Q: What does r2SCAN+rVV10 give for PtPuBr<sub>6</sub> (space group C2/m)?
A: The volume per atom is 31.1 Å^3/atom.

Task: estimate the DFT (r2SCAN) result for Tl<sub>2</sub>IrF<sub>6</sub> (space group P-3m1).
Answer: volume per atom 16.4 Å^3/atom

Task: estimate the DFT (r2SCAN) result for Ag<sub>2</sub>MgF<sub>8</sub> (space group P2<sub>1</sub>/c).
Answer: volume per atom 13.3 Å^3/atom

Task: estimate the DFT (r2SCAN) result for Ba2AgAl4Ge3 (space group P-4m2).
Answer: volume per atom 22.9 Å^3/atom

Task: estimate the DFT (r2SCAN) result for Am2GeMoO8 (space group I-4).
Answer: volume per atom 12.8 Å^3/atom

Task: estimate the DFT (r2SCAN) result for Ho<sub>5</sub>Au<sub>2</sub>Bi (space group I4/mcm).
Answer: volume per atom 26.3 Å^3/atom

Task: estimate the DFT (r2SCAN) result for Mg<sub>2</sub>Pt<sub>4</sub>Ga<sub>3</sub> (space group Cmce).
Answer: volume per atom 16.5 Å^3/atom

Q: What does r2SCAN+rVV10 give for K<sub>2</sub>SnSb<sub>2</sub>Se<sub>6</sub> (space group P-3)?
A: The volume per atom is 30.3 Å^3/atom.

Q: What does DFT (r2SCAN) give for K<sub>3</sub>TlF<sub>4</sub> (space group I4/mmm)?
A: The volume per atom is 19.6 Å^3/atom.

Q: What does DFT (r2SCAN) give for Ni2BiTe (space group Pbcm)?
A: The volume per atom is 18.7 Å^3/atom.

Task: estimate the DFT (r2SCAN) result for YMg<sub>4</sub>Ni (space group Pmma).
Answer: volume per atom 21.4 Å^3/atom

Task: estimate the DFT (r2SCAN) result for Y2CoPt3Al4 (space group P-4m2).
Answer: volume per atom 17.9 Å^3/atom